Computed values

[HISS + one-dimensional multiphonon theory with HSE06 coupling] monoclinic hafnium oxide in P2₁/c, No. 14, W in an interstitial position, M_tot = 1 μ_B at q = -1, M_tot = 0 μ_B at q = -2 (remark: the carrier changes its orbital on the way; such values missed their lab check badly, and real capture can be far faster): direct multiphonon capture cross-section at 300 K (electron capture at charge -1) = 2.7e-17 cm²
[HSE06 + one-dimensional multiphonon theory] β-silicon nitride, Al substitutional on Si next to the N vacancy, N site type: 3 × Si at mean 1.73 Å, spin polarization 0 μB at q = +2 and 1 μB at q = +1 (remark: one charge is never the lowest (negative U); from an extrapolated curve; other routes probably dominate; such values missed their lab check badly, and real capture can be far faster): direct multiphonon capture cross-section at 300 K (electron capture at charge +2) = 2.7e-21 cm², direct multiphonon capture cross-section at 150 K (electron capture at charge +2) = 1.9e-22 cm², direct multiphonon capture cross-section at 450 K (electron capture at charge +2) = 2.9e-20 cm², direct multiphonon capture coefficient at 300 K (electron capture at charge +2) = 3.8e-14 cm³/s, activation energy of the capture cross-section near 300 K (electron capture at charge +2) = 0.14 eV
[HISS + one-dimensional multiphonon theory with HSE06 coupling] rutile TiO2 in P42/mnm, vacancy of Ti, net spin 2 μB at charge 0 and 1 μB at charge -1 (remark: one charge is never the lowest (negative U); one vibration describes it poorly; depends on the cell's size; other routes probably dominate; such values missed their lab check badly, and real capture can be far faster): direct multiphonon capture cross-section at 300 K (electron capture at charge 0) = 1.6e-18 cm²
[HISS + one-dimensional multiphonon theory with HSE06 coupling] ZB gallium arsenide, Au substitutional on Ga, M_tot = 3 μ_B at q = +1, M_tot = 2 μ_B at q = 0 (remark: the spin is unsure; such values missed their lab check badly, and real capture can be far faster): direct multiphonon capture cross-section at 300 K (hole capture at charge 0) = 5.5e-15 cm²
[HISS + one-dimensional multiphonon theory with HSE06 coupling] IGZO in P2/m, No. 10, Sn substitutional on In next to a W substitutional on In, ordered cations, on the In site with 6 O neighbours (mean 2.19 Å) and the In site with 6 O neighbours (mean 2.19 Å), spin 1 μB at q = +3 and 2 μB at q = +2, metastable configuration at q = +2 (remark: the pair isn't bound at some charges; the carrier changes its orbital on the way; from an extrapolated curve; near or past the s-wave limit, so it only shows fast capture; such values missed their lab check badly, and real capture can be far faster): direct multiphonon capture cross-section at 300 K (electron capture at charge +3) = 3.1e-13 cm²
[DD-r2SCAN + one-dimensional multiphonon theory with HSE06 coupling] α-Al2O3 in R-3c, Li on Al's site, net spin 2 μB at charge +2 and 1 μB at charge +1 (remark: such values missed their lab check badly, and real capture can be far faster): direct multiphonon capture cross-section at 300 K (hole capture at charge +1) = 5.1e-18 cm²
[HSE06 + one-dimensional multiphonon theory] 4H-SiC in P63mc, F on C's site next to a vacancy of C, on the quasi-cubic site of C and the quasi-cubic site of C, net spin 1 μB at charge +2 and 0 μB at charge +1, in a metastable form at charge +1 (remark: such values missed their lab check badly, and real capture can be far faster): direct multiphonon capture cross-section at 300 K (hole capture at charge +1) = 9e-21 cm², direct multiphonon capture cross-section at 150 K (hole capture at charge +1) = 9.5e-22 cm², direct multiphonon capture cross-section at 450 K (hole capture at charge +1) = 3.9e-20 cm², direct multiphonon capture coefficient at 300 K (hole capture at charge +1) = 8.2e-14 cm³/s, activation energy of the capture cross-section near 300 K (hole capture at charge +1) = 0.09 eV
[DD-r2SCAN + one-dimensional multiphonon theory with HSE06 coupling] wurtzite aluminum nitride in P6₃mc, No. 186, Mg substitutional on Al, M_tot = 1 μ_B at q = 0, M_tot = 0 μ_B at q = -1 (remark: from an extrapolated curve; near or past the s-wave limit, so it only shows fast capture; such values missed their lab check badly, and real capture can be far faster): direct multiphonon capture cross-section at 300 K (hole capture at charge -1) = 3.9e-13 cm²